Compound, Symmetry, Case, Functional, Remark, Result
indium antimonide (InSb), -, "(1 1 0) surface plane, slab thickness = 9.4 Å", r2SCAN meta-GGA, -, mean NN distance 2.826 angstrom; separation of the film's two opposite outermost atomic planes 7.579 angstrom; shortest interatomic distance d_min 2.813 angstrom
orthorhombic Cu₃Al intermetallic, Pmmn, -, DFT (PBE), -, density of states within about 0.4 eV of the Fermi energy 0.317 states/eV per atom
cubic diamond (C), -, "(1 1 0) surface plane, 15.1 Å slab, dangling bonds saturated with H", HSE06@PBE, -, IP 3.54 eV
trigonal Bi₅SbSeTe₅, P3m1, "neutral Bi-site vacancy (V_{Bi}) (site 1 of 5), 36-site supercell, all Δμ = 0 relative to the elemental phases", PBEsol+D3, doubtful: it includes the strain energy of another functional's geometry, formation enthalpy 1.86 eV